First-principles data

* Mn3WO6 (R3), Ag substituting for Mn (site 2 of 3), 1 in 12: r2SCAN+rVV10 cell spin magnetic moment 16 μB, largest atomic spin magnetic moment 4.279 μB
* W$_{2}$MoCo$_{3}$ (Pmm2, #25): DFT (LDA) D(E) averaged from about 0.2 eV below to about 0.2 eV above E$_{F}$ 1.161 states/eV per atom
* GaS (R$\bar{3}$m, #166), Li-on-S substitution ($\mathrm{Li_{S}}$), 1 out of 14: r2SCAN+D3(BJ) (remark: doubtful) cell length c 23.18 angstrom, ⟨d$_{NN}$⟩ (dopant site, 3-fold coordination) 2.619 angstrom
* InAl$_{4}$As$_{4}$Sb (R3m, #160), neutral antisite As on the Sb sublattice ($\mathrm{As_{Sb}}$), 40 atoms per supercell: DFT-r2SCAN average outward displacement of the defect's nearest neighbors -0.132 angstrom, largest host-atom relaxation distance 0.153 angstrom
* OsTlOCl$_{4}$ (C2/m, #12): rVV10 heat of formation -1.0 eV atom⁻¹
* (11$\bar{2}$0)-oriented KLiMnCl$_{6}$ surface (P312, #149), 12.5-Å-thick slab: r2SCAN+rVV10 (remark: doubtful: it includes the strain energy of another functional's geometry) surface energy γ 0.4 J m-2
* (010)-oriented In$_{4}$NP$_{2}$As surface (Cm, #8), 4.0-Å-thick slab: r2SCAN+rVV10 E$_{vac}$ − E$_{VBM}$ 5.7 eV
* (11$\bar{2}$0)-oriented YTlGeBr$_{6}$ surface (P312, #149), 7.2-Å-thick slab: r2SCAN+SOC (remark: doubtful: it includes the strain energy of another functional's geometry) surface energy γ 0.1 J m-2